Simulation summary

- pristine (100) surface of TiN, tricarbonyl(trimethylenemethane)ruthenium adsorbed on a full inhibitor layer of benzoic acid (bound by PhCOOH → C7H5O2* + ½ H2; 5.6 per nm²), supercell area of 1.78 nm²: r²SCAN+rVV10 closest approach of the molecule's O to any inhibitor H atom 2.59 Å, z(Ru, precursor) − z(top heavy atom, undisturbed layer) 3.7 Å, net Bader charge of the adsorbed molecule -0.01 e